First-principles data

| Formula | System | Theory | Remark | Energy required for desorption of the etch product [eV] |
|---|---|---|---|---|
| fluorinated monoclinic ZrO₂(1̄11) surface at a F coverage of 18.0 nm⁻² | reaction Zr(PMe3)* + 4 F* → Zr vacancy + ZrF4(PMe3)(g) at a top Zr atom (originally bonded to 6 F; already out on the surface, 6.4 Å from its lattice site), 1.33 nm² cell of a rebuilt version of the surface | r2SCAN+rVV10 | not checked against measurements; a state may be metastable; the surface has many rebuilt forms, and lower ones may exist; the surface is metastable, as it has a lower form | 3.28 |